DFT results

## reaction cyclo[C(C(C)(CH2))CH(O)CC(C)CHCH]* → CH2C(C)CCHCHC(C)CCHO* on Ru(0001)
RPBE//rev-vdW-DF2 results
forward activation barrier from the adsorbed reactant: 0.47 eV

## the reaction C2H6* → C2H5* + H* on Mo(110)
RPBE//rev-vdW-DF2 results
remark: the reactant is unbound in this method, so this means little
forward activation barrier from the adsorbed reactant: 0.91 eV

## *CH3F → *CH3 + *F on C54-TiSi2(111) (Si-terminated)
rev-vdW-DF2 results
remark: this method missed its lab check
forward activation barrier from the adsorbed reactant: 0.85 eV
apparent activation energy relative to the gas-phase reactant: 0.66 eV

## the reaction CH3O* → CH3* + O* on Sc/Si-terminated ScSi(010) (axes c < a < b)
RPBE//rev-vdW-DF2 results
forward activation barrier from the adsorbed reactant: 1.65 eV

## the reaction Ir(C2H5)Cl2* → IrCl2* + C2H5* on Ir(111)
rev-vdW-DF2 results
remark: this method missed its lab check; only an estimate, as no saddle converged
forward activation barrier from the adsorbed reactant: 0.43 eV

## the reaction TiI4* → TiI3* + I* on N/Ti-terminated TiN(100)
optB88-vdW//rev-vdW-DF2 results
remark: the same calculation in rev-vdW-DF2 missed its lab check; an adsorbed state has a lower form, perhaps behind a barrier; DFT didn't follow the whole path
forward activation barrier from the adsorbed reactant: 0.04 eV

## loss of one I atom from adsorbed Al(CH2CHCH2)I to the Al/Ni-terminated NiAl(110) surface, leaving Al(CH2CHCH2)* and I*
rev-vdW-DF2 results
remark: this method missed its lab check; only an estimate, as no saddle converged
forward activation barrier from the adsorbed reactant: 0.11 eV

## surface reaction Rh(acac)(CO)(ads) → Rh(CO)(ads) + acac(ads) on Rh(111), acac: acetylacetonate
optB88-vdW//rev-vdW-DF2 results
remark: the same calculation in rev-vdW-DF2 missed its lab check
forward activation barrier from the adsorbed reactant: 0.94 eV

## reaction Cu(iPr-amd)* → Cu* + iPr-amd* on Al-terminated θ-CuAl2(001), iPr-amd: N,N'-diisopropylacetamidinate
RPBE//rev-vdW-DF2 results
remark: the saddle has no imaginary mode on a rigid slab
forward activation barrier from the adsorbed reactant: 0.77 eV
apparent activation energy relative to the gas-phase reactant: -2.10 eV

## decomposition of surface-bound CH3C(CH2)N to surface-bound CH3C(CH)N and hydrogen adatom on Ni(111)
rev-vdW-DF2 results
remark: this method missed its lab check
forward activation barrier from the adsorbed reactant: 0.54 eV

## splitting of chemisorbed TiHBr3 into adsorbed TiBr3 and a hydrogen adatom on Al-terminated Al3Ti(110)
optB88-vdW//rev-vdW-DF2 results
remark: the same calculation in rev-vdW-DF2 missed its lab check
forward activation barrier from the adsorbed reactant: 0.75 eV

## surface reaction Ta(N(CH3)2)3(ads) → Ta(N(CH3)2)2(ads) + N(CH3)2(ads) on TaSi2(10-12) with Si termination
rev-vdW-DF2 results
remark: this method missed its lab check; the barrier may be too low, as DFT didn't follow the whole path
forward activation barrier from the adsorbed reactant: 0.45 eV